| compound | functional | remark | calculated forbidden gap width of the dielectric [eV] |
|---|---|---|---|
| GaN with an amorphous HfTiO$_4$ overlayer | dielectric-dependent PBE0 | a learned potential made the glass | 5.13 |